Calculations on Sc2InAl3Cd3O12 (space group Cm) with r²SCAN yield an effective mass of electrons of 0.41 m₀.
With mBJ, we obtain for GaAlN2O8 (space group No. 5) an effective mass of electrons of 0.80 m₀.
With PBEsol, we obtain for wolframite-type scandium orthoniobate (space group No. 13) (+1% biaxial strain in the (001) plane) an effective mass of electrons of 1.66 m₀.
Calculations on HgNCl (space group No. 14) (at 4 GPa) with PBE yield an effective mass of electrons of 0.45 m₀.
Calculations on Zn7Se2Te5 (space group R3m) with PBE yield an effective mass of electrons of 0.08 m₀.
Calculations on YSc3O6 (space group No. 146) (+1.6% uniaxial strain along [0001]) with PBEsol yield an effective mass of electrons of 1.54 m₀.
Calculations on Mg3Zn2Cd3S8 (space group No. 6) with PBEsol yield an effective mass of electrons of 0.18 m₀.
Calculations on phosphorus(V) chloride (space group No. 14) with PBE+D3(BJ) yield an effective mass of electrons of 1.47 m₀.
Calculations on phosphorus(III) chloride (space group No. 148) (at 1 GPa) with optB88-vdW yield an effective mass of electrons of 1.61 m₀.
Calculations on BiSbTe3 (space group No. 9) with PBE (remark: doubtful: the gap is so narrow that the bands may be inverted) yield an effective mass of electrons of 0.32 m₀.
Calculations on YSi2TaO8 (space group No. 119) with LAK yield an effective mass of electrons of 2.07 m₀.
With PBE, we obtain for ordered Ga0.5Al0.5N (space group No. 8) (-1% biaxial strain in the (001) plane) an effective mass of electrons of 0.24 m₀.
In experiments on unstrained CdS (wurtzite, zincblende), the electron mass is 0.21 m_e (300 K). With GLLB-SC, we obtain for CdS (space group P63mc) (+1% biaxial strain in the (10-10) plane, other dimensions held) an effective mass of electrons of 0.17 m₀.
Calculations on anatase-type zirconium(IV) oxide with SCAN yield an effective mass of electrons of 0.64 m₀.
With PBEsol, we obtain for silver antimony disulfide (space group No. 160) (remark: doubtful) an effective mass of electrons of 0.72 m₀.
With GLLB-SC, we obtain for SiSe2 (space group I-42d) (on the lattice of SiS2) an effective mass of electrons of 0.41 m₀.